Calculated properties

## BeCdSn2As4 (I-4)
r2SCAN results
r2SCAN-BTE κl ∥ a at room temperature: 13.02 W m⁻¹ K⁻¹
κL along b at room temperature (r2SCAN, phonon BTE): 13.02 W m⁻¹ K⁻¹
c-axis lattice thermal conductivity at room temperature from the Boltzmann transport equation with r2SCAN: 11.17 W m⁻¹ K⁻¹
κ-weighted median phonon MFP (r2SCAN, BTE, 300 K): 187.4 nm
isotopically pure average lattice thermal conductivity at room temperature (r2SCAN, BTE): 12.90 W m⁻¹ K⁻¹
Γ_4ph/Γ_total of heat-carrying phonons at room temperature (r2SCAN, BTE): 12.9 %

## InGeO3 (P-31m)
r2SCAN results
r2SCAN-BTE κl ∥ a at room temperature: 23.51 W m⁻¹ K⁻¹
κL along b at room temperature (r2SCAN, phonon BTE): 23.51 W m⁻¹ K⁻¹
c-axis lattice thermal conductivity at room temperature from the Boltzmann transport equation with r2SCAN: 12.70 W m⁻¹ K⁻¹
κ-weighted median phonon MFP (r2SCAN, BTE, 300 K): 227.4 nm
isotopically pure average lattice thermal conductivity at room temperature (r2SCAN, BTE): 20.09 W m⁻¹ K⁻¹
Γ_4ph/Γ_total of heat-carrying phonons at room temperature (r2SCAN, BTE): 4.0 %

## Hg2Sn2Sb3As (C2)
r²SCAN+rVV10 results
remark: without scattering by electrons; metallic, and in good metals electrons carry most of the heat; the lattice part leaves out scattering by electrons, so may be too high
r2SCAN-BTE κl ∥ a at room temperature: 0.80 W m⁻¹ K⁻¹
κL along b at room temperature (r2SCAN, phonon BTE): 0.79 W m⁻¹ K⁻¹
c-axis lattice thermal conductivity at room temperature from the Boltzmann transport equation with r2SCAN: 0.83 W m⁻¹ K⁻¹
isotopically pure average lattice thermal conductivity at room temperature (r2SCAN, BTE): 0.79 W m⁻¹ K⁻¹
highest principal lattice thermal conductivity (LTC) at room temperature from an r2SCAN phonon BTE calculation: 0.85 W m⁻¹ K⁻¹

## Ga2SbP (R3m)
r2SCAN results
remark: without scattering by electrons
r2SCAN-BTE κl ∥ a at room temperature: 26.37 W m⁻¹ K⁻¹
κL along b at room temperature (r2SCAN, phonon BTE): 26.37 W m⁻¹ K⁻¹
c-axis lattice thermal conductivity at room temperature from the Boltzmann transport equation with r2SCAN: 22.61 W m⁻¹ K⁻¹
isotopically pure average lattice thermal conductivity at room temperature (r2SCAN, BTE): 25.82 W m⁻¹ K⁻¹
highest principal lattice thermal conductivity (LTC) at room temperature from an r2SCAN phonon BTE calculation: 26.37 W m⁻¹ K⁻¹

## wurtzite-derived Zn3WN4
r2SCAN results
r2SCAN-BTE κl ∥ a at room temperature: 36.89 W m⁻¹ K⁻¹
κL along b at room temperature (r2SCAN, phonon BTE): 33.15 W m⁻¹ K⁻¹
c-axis lattice thermal conductivity at room temperature from the Boltzmann transport equation with r2SCAN: 41.30 W m⁻¹ K⁻¹
κ-weighted median phonon MFP (r2SCAN, BTE, 300 K): 213.3 nm
isotopically pure average lattice thermal conductivity at room temperature (r2SCAN, BTE): 42.02 W m⁻¹ K⁻¹
Γ_4ph/Γ_total of heat-carrying phonons at room temperature (r2SCAN, BTE): 8.2 %

## LaI2Br (Cmcm)
r²SCAN+rVV10 results
r2SCAN-BTE κl ∥ a at room temperature: 2.48 W m⁻¹ K⁻¹
κL along b at room temperature (r2SCAN, phonon BTE): 0.62 W m⁻¹ K⁻¹
c-axis lattice thermal conductivity at room temperature from the Boltzmann transport equation with r2SCAN: 2.33 W m⁻¹ K⁻¹
κ-weighted median phonon MFP (r2SCAN, BTE, 300 K): 15.6 nm
isotopically pure average lattice thermal conductivity at room temperature (r2SCAN, BTE): 1.81 W m⁻¹ K⁻¹
Γ_4ph/Γ_total of heat-carrying phonons at room temperature (r2SCAN, BTE): 8.3 %

## Ga2GeTe (I-42d)
r²SCAN+rVV10 results
r2SCAN-BTE κl ∥ a at room temperature: 11.05 W m⁻¹ K⁻¹
κL along b at room temperature (r2SCAN, phonon BTE): 11.05 W m⁻¹ K⁻¹
c-axis lattice thermal conductivity at room temperature from the Boltzmann transport equation with r2SCAN: 9.56 W m⁻¹ K⁻¹
κ-weighted median phonon MFP (r2SCAN, BTE, 300 K): 90.9 nm
isotopically pure average lattice thermal conductivity at room temperature (r2SCAN, BTE): 10.88 W m⁻¹ K⁻¹
Γ_4ph/Γ_total of heat-carrying phonons at room temperature (r2SCAN, BTE): 11.0 %

## Ag2MgGeS4 (P-42m)
r2SCAN results
r2SCAN-BTE κl ∥ a at room temperature: 1.36 W m⁻¹ K⁻¹
κL along b at room temperature (r2SCAN, phonon BTE): 1.36 W m⁻¹ K⁻¹
c-axis lattice thermal conductivity at room temperature from the Boltzmann transport equation with r2SCAN: 0.82 W m⁻¹ K⁻¹
κ-weighted median phonon MFP (r2SCAN, BTE, 300 K): 5.2 nm
isotopically pure average lattice thermal conductivity at room temperature (r2SCAN, BTE): 1.19 W m⁻¹ K⁻¹
Γ_4ph/Γ_total of heat-carrying phonons at room temperature (r2SCAN, BTE): 26.5 %